When a neutral Ti vacancy in TiClI2 (Cmcm) (32-atom cell, from the pure elements) is calculated with r²SCAN+D3(BJ), the E_f is 2.78 eV. When the neutral point defect v_Ga (site 2 of 2) in AlBGaP3 (Cm, #8) (36-atom cell, from the pure elements) is calculated with DFT (PBEsol), the E_f is 3.81 eV. When the neutral point defect v_Sc (13-fold site) in Ga2NiSc6 (P-62m, #189) (27-atom cell, from the pure elements) is calculated with r2SCAN meta-GGA (remark: doubtful), the E_f is 2.51 eV. When a neutral Pd vacancy (site 2 of 4) in YZr2Pd9 (P4/mmm) (24-atom cell, from the pure elements) is calculated with PET-MAD-S 1.6 (machine-learned potential), the E_f is 2.18 eV. We ran r2SCAN meta-GGA on a neutral Cu vacancy (next to 8 Cu, 2 Pd and 2 Pt) in PtPdCu6 (P4/mmm) (32-atom cell, from the pure elements) and found that its E_f is 1.30 eV. We ran DFT-LDA on a neutral Nb-on-Te antisite (4-fold site) in NbCoTe2 (P3m1) (36-atom cell, from the pure elements) (remark: doubtful: it includes the strain energy of another functional's geometry) and found that its E_f is 5.13 eV. When the neutral point defect v_O in AcCuO6Te (P312, #149) (27-atom cell, from the pure elements) is calculated with SevenNet-0 (machine-learned potential), the E_f is 1.31 eV. We ran DFT (PBEsol) on the neutral point defect Zn_La in LaNi3Zn2 (P6/mmm, #191) (36-atom cell, from the pure elements) and found that its E_f is 0.98 eV. When the neutral point defect Cu_Zn (site 1 of 3) in Cu3La2MgZn4 (P-4m2, #115) (40-atom cell, from the pure elements) is calculated with BEEF-vdW (remark: doubtful: it includes the strain energy of another functional's geometry), the E_f is 0.23 eV. When the neutral point defect v_Cu (12-fold site) in AlCu5P (P4/mmm, #123) (28-atom cell, from the pure elements) is calculated with r²SCAN+D3(BJ)-ATM, the E_f is 0.84 eV. We ran r²SCAN+SOC on the neutral point defect C_N in C2Hf2NTi (P3m1, #156) (24-atom cell, from the pure elements) and found that its E_f is 1.75 eV. When the neutral point defect H_i in AlGa5Sn (P4/mmm, #123) (28-atom cell, from the pure elements) is calculated with HSE06 hybrid DFT (remark: doubtful: it includes the strain energy of another functional's geometry), the E_f is 1.47 eV.